HSE06 predicts that O vacancy with added N near the amorphous Al2O3/amorphous InGaZnO4 interface (2.0 Å into the a-Al2O3 from interface 2) (remark: one site in one model; a lower structure may be missing; the passivant doesn't stay bonded at the defect; includes a wider rearrangement of the stack; an unsure charge correction; its depth differs with its charge; not checked against measurements) has an energy released on binding a free N atom, with the Fermi level at mid-gap of amorphous InGaZnO4 of 1.86 eV.